Calculated properties

Crystal, Symmetry, Method, Result
GdAlO3 perovskite, Pnma, r2SCAN, average self-force constant of Gd 226 N/m; average self-force constant of Al 319 N/m; average self-force constant of O 223 N/m
gallium monosulfide, R3m, r²SCAN+rVV10, average self-force constant of Ga 170 N/m; average self-force constant of S 153 N/m